cubic Laves phase YFe2, (111)-oriented surface by r2SCAN+rVV10 → work function 2.93 eV